Within RPBE//rev-vdW-DF2, the reaction Ta((CH3)3CNH)(NH3)* → Ta((CH3)3CN)(NH3)* + H* on N-terminated ε-TaN(10-11) (remark: this method puts whole depositions too far uphill) is found to have a reaction energy at infinite separation of the adsorbed species of -0.75 eV.
Within r²SCAN+rVV10//rev-vdW-DF2, atomic P adlayer on Al-terminated θ-CuAl₂(001) (slab cell with a surface area of 1.46 nm²) (remark: not checked against measurements; the surface itself rearranges; at best metastable in rev-vdW-DF2; may be far too high, as forms that rebuild the surface were set aside) is found to have a mean reaction energy per adsorbate for forming the adlayer from PH₃(g) and H₂(g), at 14.4 nm⁻² of -0.33 eV.